DFT results

| Compound | Symmetry | Functional | Result |
|---|---|---|---|
| Mg6AuIn | #123 | DFT (r2SCAN) | mean Bader charge (Mg) 1.25 e; mean Bader charge (Au) -4.42 e; mean Bader charge (In) -3.06 e |
| NiAl2Cl8 | #15 | r²SCAN+U+rVV10 | mean Bader charge (Ni) 1.18 e; mean Bader charge (Al) 2.46 e; mean Bader charge (Cl) -0.76 e |